When BaLa2Co (space group R-3m) is calculated with r2SCAN, the mean atomic volume is 38 Å^3/atom. We ran r2SCAN on Fe3N2 (space group R-3c) and found that its mean atomic volume is 8 Å^3/atom.